formula & space group & method & rms vibrational amplitude of barium in the c direction at 298 K [Å] & 298 K rms displacement ⟨u_⊥c²⟩^(1/2) of barium atoms [Å] & rms vibrational amplitude of gallium in the c direction at 298 K [Å] & 298 K rms displacement ⟨u_⊥c²⟩^(1/2) of gallium atoms [Å] & rms vibrational amplitude of boron in the c direction at 298 K [Å] & 298 K rms displacement ⟨u_⊥c²⟩^(1/2) of boron atoms [Å] \\
\hline
rhombohedral Ba$_7$Ga(BO$_3$)$_6$ & R-3, No. 148 & r2SCAN & 0.101 & 0.104 & 0.081 & 0.084 & 0.087 & 0.093 \\